First-principles data

NaRuBi2O6 [R3], neutral Ru-on-Bi antisite (site 1 of 2), 30-atom cell / SCAN / near-Fermi-level density of states (DOS, window half-width ≈ 0.4 eV) 0.513 states/eV per atom